Simulation summary

At the DD-PBE0 level, missing oxygen atom in an amorphous InGaZnO<sub>4</sub> network quenched at 270 K/ps (sample #3 (168 atoms), Fermi level at the CBM, relative to ½O<sub>2</sub>) (remark: a learned potential made the glass; not checked against measurements; corrected for the glass's own relaxation) shows a formation plus migration energy for long-range diffusion, from the lowest-energy site, charge state +2 of 4.51 eV.